Simulation summary

crystal  symmetry  case  method  result
MgB2S4  I-4  -  DFT (r2SCAN)  static dielectric constant 8.4
ScTeCl  Pmmn  -  r²SCAN+rVV10  density 4.03 g/cm³; energy above competing phases 42 meV/atom; cohesive energy 4.55 eV/atom
ZnLuAsO  R3̄m  -  DFT (r2SCAN)  shear modulus 56 GPa; Young's modulus 143 GPa
ZrLiAs  Pnma  -  DFT (r2SCAN)  density 5.68 g/cm³; cohesive energy 4.35 eV/atom; states at Fermi level 0.337 per eV per atom
Al₈CdAg  P3̄m1  -  DFT (r2SCAN)  theoretical band gap 0.00 eV
CsLi₂O₃H₃  P2₁/m  -  r²SCAN, of the electrons alone, at long wavelengths  refractive index 1.598; birefringence 0.009
Nb₂NaKO₆  R3  -  DFT (PBEsol)  magnetic moment 0.00 μB per atom
perovskite TiCdO₃  Pnma  -  r²SCAN with independent particles and HSE06's gap, where absorption reaches 1 per μm  photon energy at which absorption reaches 1 per μm 3.94 eV
fluorite-type RhH₂  -  -  r²SCAN+rVV10  volume 6.7 Å³ per atom
Sr3Ni6Zn2Ge  P-3m1  -  DFT (r2SCAN)  width of the hyperbolic range of photon energy 0.16 eV; chroma C* 3; lightness L* 75; redness a* -1; yellowness b* -3; least plasma energy over polarisations 1.19 eV
AlCuNa₂As₂  Ibam  -  DFT (r2SCAN)  theoretical least direct gap 1.16 eV
GeAsSe  C2/m  gap: HSE06, wavelength: 589, thickness: 500  r²SCAN+rVV10 with independent particles and HSE06's gap  electronic permittivity by independent particles 8.15
PdAg₂Cl₆  R3̄  -  DFT (r2SCAN)  electron mass in the lightest direction 1.78 mₑ; electron mass in the heaviest direction 2.081 mₑ; density-of-states mass of the electrons 6.576 mₑ; electrons' distance to the next band at their edge 0.36 eV; hole mass in the lightest direction 3.077 mₑ; hole mass in the heaviest direction 11.74 mₑ
Sn₂Hg₃Rb₂F₁₂  C2/m  -  r²SCAN+rVV10  theoretical Kane energy of the transition across the least direct gap 2.63 eV
BaNiCuP2  I-4m2  -  DFT (PBEsol)  theoretical band gap 0.00 eV
IrSr₂H₄  I4/mmm  -  DFT (r2SCAN)  formation energy -0.67 eV per atom
PtSeO₃  C2/m  -  derived from perturbation theory for the dielectric response (r²SCAN)  birefringence within the layers 0.172
SnFeW  F4̄3m  -  DFT (r2SCAN)  volume 16.6 Å³ per atom
La₂GeI₂  R3̄m  start: r²SCAN  GW (G0W0 from r²SCAN)  theoretical band gap 0.73 eV
TlGeI2Cl  Pc  -  hybrid DFT (HSE06)  theoretical least direct gap 1.52 eV
CaPt3B2  P6/mmm  -  DFT (r2SCAN)  width of the clear window above the lowest plasmon 0.00 eV; width of the hyperbolic range of photon energy 0.00 eV; chroma C* 3; lightness L* 81; redness a* 3; yellowness b* 2
BeCuP  P4/nmm  -  DFT (r2SCAN)  density 4.60 g/cm³; energy above competing phases 15 meV/atom; cohesive energy 3.92 eV/atom
SnAs₄  R3̄m  -  rev-vdW-DF2  density 6.38 g/cm³; states at Fermi level 0.558 per eV per atom
Rh₂MgLu  Fm3̄m  -  r²SCAN+rVV10  share of sunlight that a flat surface absorbs 38 %; plasmonic quality −ε1/ε2 at 633 nm 0.70; reflectance at 633 nm 59 %; transmittance of daylight through a film 10 nm thick 35 %; contrast of the reflectance between polarisations at 633 nm 0 points; mean ε2 of the transitions between bands from 800 to 2500 nm 32.2